Compound	Symmetry	Case	Functional	Remark	¹³⁹La isotropic hyperfine coupling constant [MHz]	¹³⁹La dipolar hyperfine term A$_{dip}$ (A∥ = A$_{iso}$ + 2A_dip) [MHz]
hexagonal La2O3	P-3m1	Hf on La's site next to Sr on La's site, charge +1, spin 1/2, about C1 symmetry, nucleus: La with 7 O at 2.34 to 2.77 Å, 2.67 Å from the atom with the most spin	r²SCAN on HSE06 geometries	a lower, rearranged state exists; the isotropic part lacks core polarization	-14.8	1.47
HfZrO4	Pc	La on Hf's site next to Mg on Hf's site, polar orthorhombic phase, Hf and Zr in alternate (001) planes, charge 0, spin 1/2, about C1 symmetry, nucleus: La with 8 O at 2.20 to 2.98 Å, part of the defect, 4.46 Å from the atom with the most spin	HSE06 hybrid DFT	a lower, rearranged state exists; the isotropic part lacks core polarization	0.18	0.45